First-principles data

| Compound | Space group | Case | Theory | Remark | Largest principal value of the r2SCAN+U BTE lattice thermal conductivity tensor at room temperature [W/(m K)] | Average lattice thermal conductivity of the isotopically pure crystal at room temperature (BTE, r2SCAN+U) [W/(m K)] | r2SCAN+U phonon thermal conductivity in the a direction at room temperature from Boltzmann transport theory [W/(m K)] | Lattice thermal conductivity along the b axis at room temperature (BTE, r2SCAN+U) [W/(m K)] | κL along c at room temperature (r2SCAN+U, phonon BTE) [W/(m K)] |
|---|---|---|---|---|---|---|---|---|---|
| Nd3Ni2Sb3O14 | C2 | temperature: 300 | r2SCAN+U | without scattering by spins | 5.54 | 5.03 | 4.68 | 4.99 | 5.50 |